Calculated properties

1. (01-12) delafossite CuCoO2 surface (R-3m): r2SCAN E_ad for NH3 adsorption -1.32 eV